DFT results

According to PBEsol, V5Mo4 (P-3m1) (on the lattice of Nb5Mo4) has a bulk modulus B of 107 GPa. According to r²SCAN, PbMgSn2S4 (Cmmm) has a bulk modulus B of 62 GPa. According to r²SCAN, Ba2CaSeO6 (Fm-3m) has a bulk modulus B of 124 GPa. At the SevenNet-0 (machine-learned potential) level, Pd7Cu (Fm-3m) shows a bulk modulus B of 165 GPa. According to MEAM (force field), MnFeCo3Ni3 (Cmmm) has a bulk modulus B of 199 GPa. According to PET-OMAD-S (machine-learned potential), Hg2Mg5S4Se3 (R3m) has a bulk modulus B of 51 GPa. According to MACE-MPA-0 (machine-learned potential), Ca5CrSe6 (C2/m) has a bulk modulus B of 50 GPa. According to PBEsol, La2NAs (P4/mmm) has a bulk modulus B of 88 GPa. At the SevenNet-0 (machine-learned potential) level, Ag7Al (Fmmm) shows a bulk modulus B of 91 GPa. At the SevenNet-0 (machine-learned potential) level, Y4IrS3 (Cmmm) shows a bulk modulus B of 75 GPa. According to SevenNet-l3i5 (machine-learned potential), Ac2NOCl (P3m1) has a bulk modulus B of 37 GPa. At the MACE-MPA-0 (machine-learned potential) level, NbTaCo3Ir (R3m) shows a bulk modulus B of 272 GPa.